Relaxed structures from a DFT study of a Si vacancy near the interface of pseudomorphic Ge on Si(001)

They can include metastable forms and reference structures, such as a clean host or a free molecule. Learned potentials proposed many of the starting structures, and made any amorphous part.

A periodic cell (Ge120Si119, charge -2), relaxed in r2SCAN:
239
Lattice="12.174 0 0 0 12.174 0 0 0 33.8162" pbc="T T T"
Ge 7.909 0.617 0.708
Ge 11.56 1.835 0.708
Ge 3.039 3.051 0.707
Ge 6.692 4.269 0.709
Ge 10.344 5.487 0.709
Ge 1.823 6.704 0.71
Ge 5.476 7.921 0.708
Ge 9.128 9.14 0.709
Ge 0.605 10.356 0.708
Ge 4.256 11.573 0.708
Ge 12.17 0.007 2.175
Ge 3.648 1.223 2.176
Ge 7.301 2.441 2.176
Ge 10.955 3.659 2.178
Ge 2.434 4.875 2.177
Ge 6.085 6.093 2.178
Ge 9.737 7.311 2.177
Ge 1.214 8.528 2.177
Ge 4.865 9.744 2.177
Ge 8.518 10.962 2.178
Ge 1.825 0.606 3.637
Ge 5.477 1.824 3.637
Ge 9.13 3.042 3.637
Ge 0.612 4.258 3.638
Ge 4.262 5.476 3.639
Ge 7.914 6.694 3.639
Ge 11.566 7.91 3.64
Ge 3.043 9.127 3.639
Ge 6.694 10.344 3.639
Ge 10.347 11.564 3.637
Ge 9.74 1.214 5.101
Ge 1.222 2.429 5.104
Ge 4.872 3.647 5.104
Ge 8.525 4.865 5.103
Ge 0.004 6.08 5.104
Ge 3.652 7.298 5.105
Ge 7.303 8.515 5.105
Ge 10.957 9.735 5.101
Ge 2.433 10.952 5.102
Ge 6.086 12.169 5.101
Ge 7.916 0.596 6.562
Ge 11.57 1.814 6.564
Ge 3.051 3.028 6.571
Ge 6.701 4.249 6.567
Ge 10.355 5.463 6.566
Ge 1.83 6.679 6.572
Ge 5.479 7.898 6.57
Ge 9.133 9.119 6.564
Ge 0.611 10.334 6.566
Ge 4.262 11.553 6.565
Ge 3.663 1.2 8.039
Ge 7.313 2.419 8.029
Ge 10.964 3.634 8.034
Ge 2.439 4.848 8.038
Ge 6.086 6.067 8.037
Ge 9.748 7.29 8.024
Ge 1.221 8.507 8.032
Ge 4.869 9.726 8.03
Ge 8.527 10.945 8.028
Ge 0.004 12.161 8.029
Ge 1.832 0.585 9.494
Ge 5.497 1.802 9.501
Ge 9.141 3.012 9.495
Ge 0.616 4.233 9.505
Ge 4.265 5.444 9.508
Ge 7.924 6.675 9.485
Ge 11.57 7.892 9.495
Ge 3.049 9.108 9.496
Ge 6.7 10.333 9.487
Ge 10.356 11.543 9.493
Ge 8.527 4.843 10.945
Ge 7.314 8.503 10.94
Ge 9.756 1.187 10.969
Ge 1.222 2.399 10.972
Ge 4.869 3.61 10.977
Ge 0.008 6.064 10.96
Ge 3.653 7.276 10.961
Ge 10.97 9.72 10.96
Ge 2.439 10.933 10.96
Ge 6.118 12.152 10.97
Ge 11.582 1.77 12.448
Ge 6.71 4.231 12.416
Ge 10.35 5.444 12.41
Ge 1.827 6.677 12.431
Ge 5.493 7.891 12.401
Ge 9.133 9.11 12.409
Ge 0.622 10.313 12.433
Ge 4.275 11.551 12.408
Ge 7.953 0.56 12.452
Ge 3.043 2.982 12.45
Ge 4.882 9.72 13.85
Ge 3.626 1.139 13.934
Ge 7.322 2.405 13.882
Ge 10.968 3.618 13.876
Ge 2.433 4.831 13.88
Ge 6.089 6.063 13.868
Ge 9.748 7.279 13.856
Ge 1.229 8.496 13.912
Ge 8.599 10.911 13.936
Ge 0.023 12.117 13.935
Ge 5.481 1.81 15.325
Ge 9.158 2.989 15.347
Ge 0.616 4.205 15.347
Ge 4.256 5.475 15.325
Ge 7.919 6.681 15.318
Ge 11.529 7.921 15.341
Ge 3.063 9.19 15.338
Ge 6.702 10.338 15.312
Ge 1.842 0.439 15.458
Ge 10.452 11.408 15.46
Ge 9.796 1.145 16.806
Ge 1.226 2.359 16.805
Ge 4.862 3.647 16.778
Ge 8.539 4.846 16.78
Ge 0.018 6.075 16.764
Ge 3.619 7.318 16.757
Ge 7.296 8.515 16.778
Ge 6.096 12.167 16.785
Ge 11.231 9.637 17.054
Ge 2.263 10.735 17.055
Si 9.153 9.107 18.139
Si 4.23 11.593 18.141
Si 7.932 0.591 18.18
Si 11.642 1.622 18.238
Si 3.01 3.126 18.185
Si 6.69 4.27 18.172
Si 10.376 5.436 18.176
Si 1.723 6.983 18.166
Si 5.444 7.947 18.164
Si 0.968 9.247 19.072
Si 3.628 1.259 19.517
Si 7.304 2.436 19.518
Si 10.992 3.561 19.505
Si 2.374 5.042 19.467
Si 6.068 6.117 19.51
Si 9.736 7.295 19.521
Si 4.854 9.797 19.525
Si 8.545 10.932 19.526
Si 0.115 11.844 19.556
Si 11.614 8.098 20.707
Si 2.884 9.261 20.708
Si 0.601 4.327 20.849
Si 4.215 5.546 20.85
Si 1.799 0.645 20.885
Si 5.459 1.861 20.87
Si 9.133 3.057 20.87
Si 7.899 6.714 20.869
Si 6.694 10.373 20.871
Si 10.362 11.588 20.889
Si 12.166 6.223 22.117
Si 3.566 7.426 22.122
Si 6.079 0.031 22.23
Si 9.729 1.239 22.234
Si 1.213 2.497 22.215
Si 4.845 3.708 22.209
Si 8.514 4.895 22.221
Si 7.288 8.547 22.229
Si 10.921 9.755 22.234
Si 2.445 11.005 22.23
Si 10.36 5.557 23.528
Si 1.802 6.755 23.536
Si 5.414 7.965 23.531
Si 7.9 0.645 23.592
Si 11.56 1.874 23.576
Si 3.033 3.088 23.584
Si 6.677 4.299 23.575
Si 9.107 9.156 23.599
Si 0.596 10.386 23.568
Si 4.257 11.601 23.598
Si 12.166 0.038 24.934
Si 3.644 1.259 24.946
Si 7.284 2.475 24.944
Si 10.952 3.718 24.91
Si 2.417 4.929 24.918
Si 6.049 6.139 24.912
Si 9.723 7.333 24.944
Si 1.202 8.561 24.931
Si 4.86 9.77 24.946
Si 8.505 10.989 24.952
Si 1.815 0.643 26.302
Si 5.466 1.863 26.313
Si 9.125 3.094 26.283
Si 0.599 4.305 26.289
Si 4.242 5.518 26.293
Si 7.884 6.728 26.288
Si 11.554 7.946 26.3
Si 3.029 9.16 26.301
Si 6.683 10.375 26.312
Si 10.34 11.602 26.3
Si 6.073 0.03 27.67
Si 9.729 1.26 27.653
Si 1.205 2.473 27.657
Si 4.852 3.691 27.664
Si 8.5 4.904 27.657
Si 12.163 6.12 27.664
Si 3.641 7.337 27.667
Si 7.295 8.548 27.668
Si 10.947 9.771 27.664
Si 2.424 10.987 27.665
Si 7.907 0.639 29.023
Si 11.555 1.857 29.022
Si 3.03 3.072 29.027
Si 6.682 4.288 29.028
Si 10.333 5.507 29.021
Si 1.816 6.721 29.03
Si 5.469 7.937 29.031
Si 9.124 9.155 29.028
Si 0.6 10.374 29.029
Si 4.25 11.59 29.032
Si 12.164 0.027 30.388
Si 3.64 1.243 30.392
Si 7.293 2.459 30.39
Si 10.944 3.679 30.388
Si 2.424 4.894 30.394
Si 6.078 6.11 30.395
Si 9.732 7.328 30.393
Si 1.209 8.546 30.393
Si 4.862 9.762 30.394
Si 8.515 10.983 30.388
Si 1.817 0.627 31.756
Si 5.47 1.843 31.756
Si 9.121 3.062 31.756
Si 0.598 4.279 31.756
Si 4.253 5.495 31.759
Si 7.907 6.714 31.758
Si 11.559 7.93 31.758
Si 3.037 9.147 31.759
Si 6.691 10.367 31.756
Si 10.342 11.584 31.755
Si 6.08 0.015 33.117
Si 9.732 1.233 33.115
Si 1.209 2.451 33.116
Si 4.863 3.667 33.117
Si 8.516 4.885 33.117
Si 12.168 6.103 33.118
Si 3.647 7.319 33.118
Si 7.3 8.539 33.117
Si 10.951 9.756 33.116
Si 2.428 10.972 33.116

A periodic cell (Ge120Si119, charge -2), relaxed in r2SCAN:
239
Lattice="12.174 0 0 0 12.174 0 0 0 33.8162" pbc="T T T"
Ge 7.915 0.602 0.709
Ge 11.568 1.82 0.708
Ge 3.047 3.036 0.708
Ge 6.698 4.254 0.709
Ge 10.35 5.472 0.709
Ge 1.828 6.689 0.709
Ge 5.479 7.905 0.709
Ge 9.131 9.123 0.709
Ge 0.61 10.341 0.71
Ge 4.263 11.558 0.71
Ge 3.652 1.213 2.178
Ge 7.306 2.43 2.177
Ge 10.959 3.648 2.176
Ge 2.437 4.865 2.175
Ge 6.089 6.083 2.178
Ge 9.742 7.301 2.177
Ge 1.219 8.518 2.177
Ge 4.87 9.734 2.178
Ge 8.522 10.952 2.178
Ge -0.001 12.17 2.177
Ge 1.821 0.614 3.639
Ge 5.477 1.829 3.638
Ge 9.13 3.048 3.638
Ge 0.608 4.265 3.637
Ge 4.259 5.482 3.638
Ge 7.913 6.702 3.639
Ge 11.564 7.919 3.64
Ge 3.041 9.136 3.64
Ge 6.693 10.352 3.639
Ge 10.345 11.57 3.639
Ge 6.082 0.006 5.104
Ge 9.735 1.225 5.104
Ge 1.211 2.442 5.104
Ge 4.867 3.658 5.101
Ge 8.521 4.877 5.101
Ge 0 6.093 5.102
Ge 3.65 7.31 5.102
Ge 7.304 8.531 5.106
Ge 10.955 9.748 5.106
Ge 2.429 10.965 5.104
Ge 7.906 0.622 6.567
Ge 11.556 1.844 6.57
Ge 3.037 3.058 6.564
Ge 6.691 4.276 6.562
Ge 10.346 5.492 6.565
Ge 1.822 6.711 6.567
Ge 5.474 7.927 6.565
Ge 9.128 9.149 6.571
Ge 0.603 10.367 6.572
Ge 4.251 11.583 6.566
Ge 12.168 0.024 8.038
Ge 3.643 1.238 8.034
Ge 7.295 2.453 8.029
Ge 10.945 3.672 8.038
Ge 2.429 4.885 8.029
Ge 6.08 6.101 8.028
Ge 9.738 7.32 8.03
Ge 1.212 8.539 8.032
Ge 4.86 9.756 8.025
Ge 8.521 10.979 8.037
Ge 1.817 0.639 9.505
Ge 5.466 1.86 9.496
Ge 9.111 3.069 9.501
Ge 0.601 4.287 9.495
Ge 4.252 5.503 9.494
Ge 7.908 6.713 9.487
Ge 11.559 7.938 9.496
Ge 3.037 9.153 9.495
Ge 6.684 10.371 9.485
Ge 10.343 11.602 9.508
Ge 6.08 0.029 10.945
Ge 7.294 8.543 10.94
Ge 9.739 1.263 10.979
Ge 1.211 2.473 10.973
Ge 4.851 3.685 10.97
Ge 8.491 4.893 10.969
Ge 12.168 6.113 10.96
Ge 3.637 7.326 10.961
Ge 10.955 9.77 10.961
Ge 2.425 10.982 10.96
Ge 7.898 0.641 12.417
Ge 3.025 3.101 12.449
Ge 10.333 5.495 12.408
Ge 1.812 6.733 12.433
Ge 5.475 7.936 12.408
Ge 9.115 9.155 12.402
Ge 0.607 10.369 12.431
Ge 4.257 11.601 12.411
Ge 11.565 1.892 12.452
Ge 6.656 4.311 12.451
Ge 0 0.041 13.88
Ge 3.64 1.253 13.877
Ge 7.286 2.466 13.882
Ge 10.983 3.735 13.937
Ge 2.412 4.929 13.935
Ge 6.011 6.134 13.934
Ge 9.726 7.325 13.85
Ge 1.206 8.551 13.912
Ge 4.86 9.766 13.857
Ge 8.518 10.982 13.868
Ge 1.818 0.665 15.347
Ge 5.45 1.882 15.348
Ge 9.127 3.061 15.325
Ge 7.906 6.707 15.312
Ge 11.545 7.858 15.338
Ge 3.08 9.121 15.342
Ge 6.689 10.364 15.318
Ge 10.351 11.571 15.324
Ge 0.595 4.434 15.462
Ge 4.159 5.636 15.457
Ge 6.069 0.024 16.78
Ge 9.745 1.224 16.778
Ge 1.208 2.511 16.806
Ge 4.811 3.726 16.805
Ge 8.51 4.878 16.784
Ge 7.31 8.529 16.779
Ge 10.986 9.729 16.757
Ge 2.416 10.968 16.764
Ge 0.166 6.314 17.058
Ge 3.376 7.4 17.052
Si 10.374 5.451 18.143
Si 5.452 7.936 18.136
Si 7.917 0.6 18.172
Si 11.596 1.744 18.185
Si 2.966 3.247 18.239
Si 6.676 4.279 18.18
Si 9.163 9.097 18.164
Si 0.709 10.062 18.166
Si 4.231 11.607 18.176
Si 1.458 7.797 19.072
Si 3.616 1.308 19.505
Si 7.303 2.434 19.518
Si 10.98 3.611 19.517
Si 6.061 6.112 19.525
Si 9.752 7.247 19.526
Si 4.87 9.747 19.521
Si 8.539 10.926 19.51
Si 0.059 12.003 19.466
Si 2.319 5.199 19.554
Si 11.722 7.784 20.709
Si 2.991 8.944 20.705
Si 1.833 0.543 20.849
Si 10.392 11.497 20.85
Si 5.474 1.812 20.871
Si 9.149 3.009 20.87
Si 0.635 4.224 20.884
Si 4.244 5.455 20.889
Si 7.911 6.671 20.872
Si 6.707 10.329 20.869
Si 11.04 9.618 22.124
Si 2.441 10.819 22.117
Si 9.762 1.162 22.209
Si 1.22 2.372 22.215
Si 4.878 3.63 22.233
Si 8.528 4.839 22.23
Si 12.162 6.038 22.23
Si 3.685 7.288 22.234
Si 7.318 8.497 22.23
Si 6.093 12.148 22.221
Si 9.192 9.078 23.532
Si 0.631 10.289 23.536
Si 4.247 11.486 23.528
Si 7.93 0.57 23.575
Si 11.574 1.781 23.584
Si 3.046 2.995 23.576
Si 6.706 4.225 23.592
Si 10.35 5.443 23.598
Si 1.837 6.657 23.568
Si 5.498 7.888 23.599
Si 3.654 1.151 24.91
Si 7.323 2.394 24.944
Si 10.963 3.611 24.946
Si 2.441 4.831 24.935
Si 9.747 7.273 24.946
Si 1.231 8.482 24.931
Si 4.883 9.711 24.945
Si 8.558 10.905 24.912
Si 0.015 12.115 24.918
Si 6.101 6.055 24.951
Si 1.834 0.565 26.289
Si 5.482 1.776 26.283
Si 9.141 3.007 26.312
Si 0.618 4.227 26.302
Si 4.267 5.442 26.3
Si 7.923 6.668 26.312
Si 11.578 7.883 26.301
Si 3.052 9.098 26.3
Si 6.723 10.316 26.288
Si 10.365 11.525 26.293
Si 9.755 1.178 27.664
Si 1.228 2.396 27.657
Si 4.877 3.609 27.653
Si 8.533 4.84 27.67
Si 0.009 6.056 27.665
Si 3.66 7.272 27.664
Si 7.312 8.495 27.668
Si 10.966 9.707 27.667
Si 2.444 10.924 27.665
Si 6.106 12.14 27.658
Si 7.925 0.582 29.028
Si 11.577 1.797 29.027
Si 3.051 3.013 29.023
Si 6.7 4.231 29.023
Si 10.357 5.454 29.032
Si 1.833 6.67 29.029
Si 5.483 7.889 29.029
Si 9.137 9.106 29.031
Si 0.616 10.323 29.03
Si 4.274 11.537 29.022
Si 3.663 1.191 30.389
Si 7.314 2.411 30.391
Si 10.966 3.627 30.392
Si 2.442 4.843 30.388
Si 6.092 6.061 30.388
Si 9.745 7.282 30.394
Si 1.224 8.498 30.394
Si 4.875 9.716 30.393
Si 8.529 10.934 30.395
Si 0.009 12.15 30.395
Si 1.835 0.591 31.757
Si 5.485 1.809 31.756
Si 9.137 3.027 31.757
Si 0.616 4.243 31.757
Si 4.265 5.46 31.755
Si 7.916 6.677 31.756
Si 11.569 7.897 31.759
Si 3.047 9.114 31.758
Si 6.7 10.331 31.758
Si 10.353 11.549 31.759
Si 9.744 1.204 33.117
Si 1.224 2.419 33.116
Si 4.875 3.637 33.116
Si 8.527 4.855 33.117
Si 0.005 6.072 33.116
Si 3.656 7.289 33.116
Si 7.307 8.506 33.117
Si 10.96 9.725 33.118
Si 2.439 10.942 33.118
Si 6.091 12.159 33.118

A periodic cell (Ge120Si119, charge -1, net moment 1 μB), relaxed in r2SCAN:
239
Lattice="12.174 0 0 0 12.174 0 0 0 33.8162" pbc="T T T"
Ge 7.91 0.617 0.71
Ge 11.562 1.834 0.71
Ge 3.04 3.052 0.71
Ge 6.692 4.269 0.709
Ge 10.344 5.487 0.71
Ge 1.822 6.705 0.71
Ge 5.474 7.922 0.71
Ge 9.127 9.139 0.709
Ge 0.605 10.356 0.71
Ge 4.257 11.574 0.709
Ge 12.17 0.008 2.175
Ge 3.648 1.225 2.175
Ge 7.301 2.443 2.174
Ge 10.954 3.66 2.174
Ge 2.43 4.879 2.174
Ge 6.083 6.096 2.174
Ge 9.736 7.314 2.175
Ge 1.214 8.531 2.175
Ge 4.866 9.749 2.175
Ge 8.518 10.964 2.175
Ge 1.822 0.617 3.633
Ge 5.475 1.834 3.631
Ge 9.128 3.051 3.632
Ge 0.605 4.27 3.632
Ge 4.256 5.488 3.631
Ge 7.909 6.705 3.631
Ge 11.562 7.922 3.633
Ge 3.041 9.141 3.633
Ge 6.692 10.357 3.632
Ge 10.344 11.572 3.633
Ge 6.084 0.009 5.094
Ge 9.734 1.225 5.093
Ge 1.214 2.444 5.093
Ge 4.865 3.661 5.09
Ge 8.519 4.879 5.09
Ge 12.17 6.096 5.093
Ge 3.65 7.315 5.093
Ge 7.3 8.53 5.093
Ge 10.953 9.747 5.096
Ge 2.431 10.966 5.096
Ge 6.692 4.27 6.547
Ge 7.908 0.618 6.556
Ge 11.56 1.833 6.551
Ge 3.041 3.052 6.552
Ge 10.343 5.489 6.552
Ge 1.824 6.707 6.551
Ge 5.476 7.922 6.556
Ge 9.126 9.138 6.554
Ge 0.605 10.357 6.556
Ge 4.258 11.576 6.554
Ge 12.171 0.011 8.017
Ge 3.652 1.228 8.017
Ge 7.298 2.449 8.013
Ge 10.949 3.66 8.009
Ge 2.434 4.88 8.009
Ge 6.086 6.091 8.012
Ge 9.733 7.312 8.017
Ge 1.213 8.53 8.017
Ge 4.865 9.749 8.015
Ge 8.519 10.965 8.015
Ge 1.826 0.616 9.476
Ge 5.476 1.839 9.48
Ge 9.12 3.063 9.472
Ge 0.605 4.27 9.46
Ge 4.264 5.478 9.472
Ge 7.908 6.701 9.48
Ge 11.558 7.925 9.476
Ge 3.041 9.138 9.477
Ge 6.692 10.357 9.477
Ge 10.343 11.576 9.477
Ge 6.092 0.012 10.939
Ge 9.727 1.238 10.926
Ge 1.218 2.453 10.924
Ge 12.166 6.088 10.924
Ge 3.657 7.303 10.927
Ge 7.292 8.529 10.939
Ge 10.957 9.753 10.94
Ge 2.428 10.961 10.94
Ge 4.864 3.658 10.95
Ge 8.52 4.883 10.951
Ge 7.917 0.621 12.406
Ge 11.554 1.865 12.369
Ge 3.033 3.04 12.408
Ge 6.692 4.271 12.414
Ge 10.351 5.502 12.409
Ge 1.83 6.676 12.37
Ge 5.467 7.919 12.406
Ge 9.122 9.145 12.397
Ge 0.605 10.358 12.411
Ge 4.263 11.57 12.397
Ge 12.148 0.049 13.824
Ge 1.235 8.492 13.824
Ge 3.624 1.2 13.867
Ge 7.292 2.436 13.875
Ge 10.953 3.67 13.864
Ge 2.431 4.871 13.865
Ge 6.092 6.105 13.875
Ge 9.761 7.342 13.869
Ge 4.858 9.749 13.868
Ge 8.526 10.965 13.869
Ge 1.79 0.56 15.333
Ge 5.446 1.819 15.325
Ge 9.13 3.038 15.328
Ge 0.605 4.27 15.335
Ge 4.254 5.503 15.328
Ge 7.938 6.721 15.326
Ge 11.595 7.983 15.336
Ge 3.003 9.174 15.327
Ge 6.692 10.357 15.329
Ge 10.382 11.541 15.327
Ge 9.709 1.187 16.778
Ge 1.171 2.405 16.779
Ge 4.846 3.659 16.78
Ge 8.538 4.881 16.78
Ge 0.039 6.135 16.779
Ge 3.675 7.353 16.779
Ge 7.449 8.583 16.793
Ge 11.407 9.913 16.838
Ge 1.978 10.805 16.835
Ge 5.935 12.131 16.792
Si 7.839 0.578 18.166
Si 11.565 1.699 18.222
Si 3 3.061 18.175
Si 6.692 4.269 18.169
Si 10.385 5.477 18.175
Si 1.819 6.838 18.223
Si 5.545 7.96 18.166
Si 9.379 9.216 18.157
Si 4.006 11.496 18.156
Si 3.585 1.207 19.52
Si 7.286 2.428 19.516
Si 10.97 3.609 19.507
Si 2.415 4.928 19.507
Si 6.098 6.11 19.517
Si 9.799 7.33 19.521
Si 1.156 8.769 19.472
Si 4.828 9.75 19.524
Si 8.556 10.961 19.523
Si 0.052 11.941 19.469
Si 1.761 0.591 20.875
Si 5.447 1.815 20.86
Si 9.129 3.039 20.87
Si 0.605 4.268 20.877
Si 4.255 5.497 20.871
Si 7.937 6.721 20.861
Si 11.622 7.944 20.877
Si 3.004 9.122 20.883
Si 6.692 10.355 20.853
Si 10.381 11.588 20.882
Si 6.088 0.004 22.228
Si 9.74 1.223 22.243
Si 1.21 2.436 22.235
Si 4.857 3.656 22.221
Si 8.527 4.88 22.221
Si 0 6.099 22.236
Si 3.645 7.313 22.244
Si 7.296 8.533 22.229
Si 10.945 9.744 22.242
Si 2.439 10.966 22.242
Si 7.91 0.62 23.596
Si 11.561 1.841 23.603
Si 3.037 3.05 23.593
Si 6.692 4.268 23.578
Si 10.347 5.485 23.594
Si 1.824 6.695 23.604
Si 5.475 7.917 23.596
Si 9.121 9.139 23.598
Si 0.605 10.355 23.596
Si 4.263 11.571 23.598
Si 12.172 0.008 24.957
Si 3.654 1.227 24.955
Si 7.298 2.447 24.953
Si 10.951 3.663 24.963
Si 2.434 4.873 24.963
Si 6.087 6.089 24.953
Si 9.73 7.309 24.956
Si 1.213 8.528 24.957
Si 4.87 9.745 24.958
Si 8.514 10.966 24.958
Si 1.825 0.617 26.316
Si 5.475 1.839 26.319
Si 9.124 3.051 26.319
Si 0.605 4.268 26.322
Si 4.261 5.485 26.319
Si 7.909 6.697 26.319
Si 11.559 7.919 26.316
Si 3.041 9.137 26.317
Si 6.692 10.355 26.321
Si 10.344 11.573 26.317
Si 6.084 0.01 27.679
Si 9.734 1.224 27.679
Si 1.215 2.441 27.681
Si 4.867 3.661 27.683
Si 8.518 4.875 27.683
Si 12.17 6.095 27.68
Si 3.651 7.312 27.679
Si 7.301 8.527 27.679
Si 10.952 9.746 27.678
Si 2.433 10.964 27.678
Si 7.909 0.616 29.042
Si 11.561 1.833 29.04
Si 3.04 3.052 29.043
Si 6.692 4.268 29.044
Si 10.345 5.485 29.043
Si 1.824 6.704 29.04
Si 5.476 7.921 29.042
Si 9.127 9.136 29.04
Si 0.605 10.355 29.038
Si 4.258 11.574 29.04
Si 12.17 0.007 30.401
Si 3.649 1.225 30.403
Si 7.301 2.442 30.404
Si 10.954 3.659 30.403
Si 2.431 4.878 30.403
Si 6.084 6.095 30.404
Si 9.736 7.312 30.403
Si 1.215 8.53 30.401
Si 4.867 9.748 30.402
Si 8.518 10.963 30.402
Si 1.822 0.616 31.764
Si 5.475 1.833 31.765
Si 9.128 3.051 31.766
Si 0.605 4.269 31.766
Si 4.257 5.487 31.765
Si 7.91 6.704 31.765
Si 11.563 7.921 31.764
Si 3.04 9.139 31.764
Si 6.692 10.356 31.765
Si 10.344 11.572 31.764
Si 6.084 0.008 33.122
Si 9.736 1.224 33.121
Si 1.214 2.442 33.122
Si 4.866 3.66 33.122
Si 8.519 4.878 33.122
Si 12.17 6.095 33.122
Si 3.648 7.313 33.121
Si 7.301 8.53 33.122
Si 10.954 9.747 33.121
Si 2.431 10.965 33.121
